Computed values

## O diffusion along the coincidence interface of Cu(111) with Al-terminated wurtzite AlN(0001), 13:9 heterointerface supercell, azimuthal angle 13.9°, misfit strain of -2.2% and -2.2% accommodated in AlN
DFT (PBEsol) results
remark: the same calculation in r2SCAN missed its lab check; an idealized interface
energy of the substitutional O above the most stable state of O there: 0.60 eV
energy of the interstitial O above the most stable state of O there: 0.00 eV

## O diffusion along the Σ13 (510)[001] symmetric tilt grain boundary in fcc Cu
DFT (r2SCAN) results
remark: this method missed its lab check
energy of the substitutional O above the most stable state of O there: 0.23 eV
energy of the interstitial O above the most stable state of O there: 0.00 eV

## O diffusion in the Mo bulk
DFT (PBEsol) results
remark: the same calculation in r2SCAN missed its lab check
energy of the substitutional O above the most stable state of O there: 0.28 eV